DFT results

1. Sr3In8 (space group Immm): r2SCAN interband ε2 (0.5 eV) 36, interband ε2 (0.75 eV) 27, interband ε2 (1 eV) 20, interband ε2 (1.25 eV) 19, interband ε2 (1.5 eV) 28, interband ε2 (2 eV) 22
2. Ca4Ag2Au (space group R-3m): r2SCAN interband ε2 (3 eV) 4.5, interband ε2 (5 eV) 2.6
3. Sr3Sn4Bi (space group I4/mcm): r2SCAN interband ε2 (0.5 eV) 23, interband ε2 (0.75 eV) 13, interband ε2 (1 eV) 21, interband ε2 (1.25 eV) 29, interband ε2 (1.5 eV) 28, interband ε2 (2 eV) 21
4. Pt3B (space group Imm2): r2SCAN interband ε2 (3 eV) 10, interband ε2 (5 eV) 7.5
5. europium dicarbide (space group I4/mmm): r2SCAN interband ε2 (0.5 eV) 24, interband ε2 (0.75 eV) 30, interband ε2 (1 eV) 14, interband ε2 (1.25 eV) 7.6, interband ε2 (1.5 eV) 4.9, interband ε2 (2 eV) 2.5
6. Mn2PtAl (space group I-4m2): r2SCAN interband ε2 (3 eV) 17, interband ε2 (5 eV) 8.7
7. ScZr2Ni4Si4 (space group Immm): r2SCAN interband ε2 (0.5 eV) 33, interband ε2 (0.75 eV) 26, interband ε2 (1 eV) 22, interband ε2 (1.25 eV) 24, interband ε2 (1.5 eV) 26, interband ε2 (2 eV) 20
8. Ir2Al5 (space group Cccm): r2SCAN interband ε2 (3 eV) 15, interband ε2 (5 eV) 11